Computed values

We ran LDA on CaAuGa3 [I4mm, #107] and found that its average DOS within approximately ±0.2 eV of the Fermi level is 0.353 states/eV per atom.

When Mn3Si [Pm-3n, #223] is calculated with PBEsol+SOC, the average DOS within approximately ±0.2 eV of the Fermi level is 1.397 states/eV per atom, the maximum site-projected spin moment is 0.553 μB and the largest absolute orbital contribution to an atom's magnetic moment is 0.009 μB. Measurements on Mn3Si (DO3, Fm-3m) find an ordered moment of 0.19 μB (for Mn, A,C site).

We ran r²SCAN+rVV10 on SnPtS3Te [P3m1, #156] and found that its average DOS within approximately ±0.2 eV of the Fermi level is 0.228 states/eV per atom.

We ran HSE06 on cubic TiAl3 (+1.5% biaxial strain in the (001) plane, other dimensions held) and found that its average DOS within approximately ±0.2 eV of the Fermi level is 0.462 states/eV per atom and its average Fermi velocity is 6.450 10⁵ m/s.

When Au2SnSb [P4/mmm] (-0.8% uniaxial strain along [110]) is calculated with GGA-PBEsol, the average DOS within approximately ±0.2 eV of the Fermi level is 0.434 states/eV per atom, the average Fermi velocity is 11.64 10⁵ m/s, the strain energy is 0.850 meV per atom and the σ (uniaxial, tension positive) is -1.520 GPa.

When SbSe [Imm2, #44] (-4.5% biaxial strain in the (010) plane) is calculated with TM, the average DOS within approximately ±0.2 eV of the Fermi level is 0.110 states/eV per atom.

We ran GGA-PBEsol on Zr4TiMg5 [P4/mmm, #123] (+2% biaxial strain in the (001) plane, other dimensions held) and found that its average DOS within approximately ±0.2 eV of the Fermi level is 0.723 states/eV per atom, its strain energy is 7.522 meV per atom and its average in-plane stress (σxx + σyy)/2 (tensile > 0) is 2.834 GPa.

When RuRh8 [I4/mmm, #139] (+1% biaxial strain in the (001) plane) is calculated with GGA-PBEsol, the average DOS within approximately ±0.2 eV of the Fermi level is 1.115 states/eV per atom, the strain energy is 4.002 meV per atom and the average in-plane stress (σxx + σyy)/2 (tensile > 0) is 4.891 GPa.